{"formula": "*CH3C(CH)NCHCHN → *CH3C(C)NCHCHN + *H on the Al/Ni-terminated NiAl(110) facet", "xc": "harmonic transition-state theory on RPBE//rev-vdW-DF2", "log10 of the forward rate constant in s⁻¹ at 200 °C": 2.8, "log10 of the forward rate constant in s⁻¹ at 300 °C": 4.5, "log10 of the forward rate constant in s⁻¹ at 400 °C": 5.8, "log₁₀(k_−1/s⁻¹), reverse step, per site with θ = 1 for each reacting adsorbate, T = 300 °C": 8.5}
{"formula": "two-atom system of uncharged Ti and Rb in free space", "case": "different orbitals for different spins, lowest state found", "xc": "scalar-relativistic r²SCAN", "⟨S**2⟩ at r = 0.6 Å": 0.77, "⟨S**2⟩ at r = 0.7 Å": 3.76, "⟨S**2⟩ at r = 0.8 Å": 3.76, "⟨S**2⟩ at r = 0.9 Å": 3.76, "⟨S**2⟩ at r = 1 Å": 3.77, "⟨S**2⟩ at r = 1.1 Å": 8.76}
{"formula": "M-phase (P21/c) HfO2 (-101) film with 8 layers of metal ions and vacuum on both sides", "case": "NH3 coverage of 3 per 35 Å² on each side", "xc": "one-shot HSE06 on r²SCAN+rVV10 orbitals and geometries", "remark": "not checked against measurements; some molecules are loosely bound and turn easily; sensitive to the arrangement of H; the k-mesh can miss a band edge", "ionisation potential referenced to the higher of the two faces' vacuum levels [eV]": 5.44, "IE (lower-E_vac face) [eV]": 4.92}
{"formula": "theta-tantalum(III) nitride", "sg": "P-6m2, #187", "case": "H diffusing interstitially, path: the lowest for long-range travel along one line", "xc": "r2SCAN meta-GGA", "remark": "a doubtful electronic state; not checked against measurements", "minimum eigenvalue of ΔP_ij = P_ij(saddle) − ⟨P_ij(ground state)⟩, averaged over orientations, P being the elastic dipole tensor (positive for expansion) [eV]": -6.1, "middle eigenvalue of ΔP = P_saddle − ⟨P_ground state⟩, with ⟨ ⟩ the average over orientations (positive for lattice expansion) [eV]": -0.6, "largest principal value of the saddle-point elastic dipole tensor relative to the orientationally averaged ground-state dipole tensor (positive for lattice expansion) [eV]": 7.0}
{"formula": "Mo3B2", "sg": "P4/mbm, #127", "case": "r2SCAN-relaxed structure", "xc": "HSE06 hybrid DFT", "Sharvin conductance per unit area through the (001) plane [×10¹⁵ S/m²]": 0.806, "Sharvin conductance per unit area through the (100) plane [×10¹⁵ S/m²]": 0.893, "Sharvin conductance per unit area through the (110) plane [×10¹⁵ S/m²]": 0.861, "Sharvin conductance per unit area through the (101) plane [×10¹⁵ S/m²]": 0.802, "Sharvin conductance per unit area through the (111) plane [×10¹⁵ S/m²]": 0.809}
{"formula": "a rearranged form of hydroxylated hexagonal La2O3(0001), with OH, after adsorbing 0.8 HF per nm²", "case": "1.20 nm² cell", "xc": "HSE06//r²SCAN+rVV10", "remark": "a rebuilt layer, which a real surface needn't reach", "VBM of the upper half of the slab vs. vacuum [eV]": -5.39, "conduction band minimum of the slab's upper half relative to vacuum [eV]": -0.88}
{"formula": "clean Si(100)-p(2×2) buckled-dimer surface after addition of 13.5 F atoms per nm²", "case": "recoil ejection of SiF3 from the surface, SiF3 recoiling as a unit along the outward normal, bound to the surface by 1 Si–Si bond, its Si initially 1.24 Å below the uppermost atom, 1.18 nm² supercell at 0 K", "xc": "r2SCAN meta-GGA", "remark": "Bader's method divides the host's own bonds unreliably", "net Bader charge of the kicked silicon atom prior to recoil [e]": 2.19, "mean Bader charge ⟨q_Si⟩ of its bonding partners before the recoil [e]": 0.26}
{"formula": "Si36N22C28H54 model of a-SiCN:H at 39 at% H", "case": "reaction Si-CH3 + CH3OH → Si-OCH3 + CH4 of one molecule with one Si-CH3 bond, pre-reactive complex, single site picked for low TS energy, d(Si–C) = 1.87 Å, attacked Si coordination 2 N + 2 C, leaving C coordination 3 H + 1 Si, angles to the bond at C = 109°, 110°, 114°", "xc": "r²SCAN+rVV10", "remark": "the glass is a bond-switching model", "distance between the attacked Si and the leaving C [angstrom]": 1.85, "Si–O distance (attacked atom to the molecule's O) [angstrom]": 4.54, "r(O_mol···H_transferred) [angstrom]": 0.99, "r(leaving C···transferred H) [angstrom]": 3.82}